Simulation summary

crystal & case & theory & remark & Bader charge of the attacked Se [e] & Bader charge of the leaving Se [e] \\
\hline
amorphous As2Se3 & reaction Se-Se + HCl → Se-Cl + H-Se of one molecule with one Se-Se bond, at one 2.35 Å bond picked for a low transition state and for a low product, with the attacked Se bonded to 1 Se and 1 As, and the leaving Se to 1 Se and 1 As at an angle of 92° to the bond, before the molecule comes & r2SCAN+rVV10 & a learned potential made the glass & -0.18 & -0.17 \\